Calculated properties

ωB97X-D3(BJ) gives the transition state of the gas-phase protolysis Mo(CH2CHCH2)Cp(CO)2 + HCl → Mo(CH2CHCH2)Cl(CO)2 + CpH (reaction path with 2S+1 = 1) a breaking molybdenum–carbon bond distance of 2.30 angstrom, a Mayer bond order for the Mo-C bond being cleaved of 2.02, a breaking hydrogen–chlorine bond distance of 1.92 angstrom, a Mayer bond order for the H-Cl bond being cleaved of 0.30, a Mo···Cl separation in the nascent bond of 3.50 angstrom and a Mayer bond order of the developing molybdenum–chlorine bond of 0.17.